HSE06-D3(BJ)//r²SCAN+rVV10 with a CCSD(T) cluster correction run on SiO2 (amorphous, free surface OH: 1.4 nm⁻²), etch step (*O)SiF3 + HF(g) → *OH + SiF4(g) (HF breaking the last Si-O back bond, with a neighbouring group of the surface as the proton's relay; once the site has reacted with 2 HF), at the Si that starts bonded to F at 1.56, F at 1.57, F at 1.58 and O at 1.59 Å, whose 1.59 Å bond breaks, 1.45 nm² cell (remark: not checked against measurements; one patch of a glass that a learned potential made; one site of one small amorphous model; the surface is metastable, as it has a lower form) finished: adsorption energy of the pre-reaction complex (negative if exothermic) = -0.39 eV, relative energy of the separated products (separated reactants = 0) = 0.09 eV, reaction energy before product desorption (relative to isolated reactants) = -0.42 eV, E_des of the gaseous product = 0.51 eV
RPBE//r²SCAN+rVV10 run on adatom-reconstructed clean Ge(111)-2×2, reaction PH2C(CH3)3(g) → PHC(CH3)3* + H* (dissociative adsorption; PHC(CH3)3 goes to the Ge rest atom and H to the Ge adatom) at an adatom and the nearest rest atom (bare Ge and bare Ge), 1.66 nm² cell (remark: not checked against measurements) finished: precursor-state adsorption energy before reaction (negative = bound) = 0.19 eV, reaction energy from separated reactants to product = 0.03 eV
r²SCAN+rVV10 run on bare (110) surface of rutile SnO2, ligand transfer O* + MoF6 → O-MoF5* + F*, which hands F to a top Sn atom (originally bonded to 5 O), 1.29 nm² cell (remark: not checked against measurements; sensitive to the slab's thickness) finished: adsorption energy of the unreacted molecule (negative = exothermic) = -1.74 eV, reaction energy relative to the separated reactants = -2.06 eV, reaction energy from the separated reactants to the product, at the best site found = -2.45 eV
r²SCAN+rVV10 run on LiF surface with (100) orientation, ligand transfer F* + SnCl2 → Cl* + SnFCl, which hands Cl to a top Li atom (originally bonded to 5 F), 1.18 nm² cell (remark: not checked against measurements) finished: adsorption energy of the unreacted molecule (negative = exothermic) = -1.05 eV, ΔE (separated reactants → separated products, most stable surface structure found) = 0.54 eV